Simulation summary

Compound, Case, Functional, Remark, Result
InGaZnO4 with an amorphous structure, "reaction Ga-O + CH3OH → Ga-OCH3 + H-O of one molecule with one Ga-O bond, one bond chosen for a low-lying TS, d(Ga–O) = 1.84 Å, ∠Ga–O–Ga = 114° and 152° from this bond, 4 O on the attacked Ga, 3 Ga on the leaving O", r2SCAN+rVV10, a learned potential made the glass; other bonds change too; the attacked bond doesn't fully break, ΔE_ZPE for the reaction (starting from the free gas and the empty glass) 0.11 eV
α-cristobalite SiO2(101) with 4.9 Q3 silanols (single Si-OH) per nm², "reaction O-WCl4* + N2H4 → O-WCl3(NHNH2)* + HCl (co-reactant's ligand exchange; following O-H* + WCl5 → O-WCl4* + HCl; the grafted W is bonded to one O and one OH of the surface), lateral cell area of 1.63 nm²", r2SCAN+rVV10, other bonds change too, zero-point vibrational energy (ZPVE) correction to the reaction energy between separated reactants and separated products -0.13 eV
Ta(110) with 0.8 Br per nm² on its terrace, "etch step *TaBr4 + *Br → TaBr5(g) (the Ta is an adatom, and takes Br from the terrace), 1.23 nm² cell", r2SCAN+rVV10, -, zero-point contribution to ΔE_rxn to the separated products -0.02 eV
(2×1) Si0.5Ge0.5(100) with one hydrogen atom chemisorbed on each atom of the surface dimers, "etch step (*Ge)2(*SiH)Ge• + ClF3(g) → (*Ge)2(*SiH)GeF + ClF2(g) (the dangling bond taking F from ClF3), 1.22 nm² slab model", r2SCAN+rVV10, a structure isn't fully relaxed; one random arrangement of the alloy; other bonds change too, zero-point contribution to ΔE_rxn from separated reactants to separated products -0.04 eV